[r2SCAN ΔSCF on HSE06 geometries] SiO₂ layer on the (111) surface of silicon, Si atom (bonded to 3 O at 1.62 to 1.66 Å and 1 Si at 2.55 Å; 1.4 Å from the defect's centre; 5.1 Å into the amorphous SiO2 from the interface) at an O vacancy (charge 0; 3.8 Å into the amorphous SiO2 from the interface) in a stack (remark: atoms' shifts narrowly missed their lab check; one small model of the interface; the frozen core made Si's shifts 12% too large in test molecules; includes this model's interface dipole): core-level Si 2p binding-energy shift (relative to the mean line inside the Si without the defect) = 3.42 eV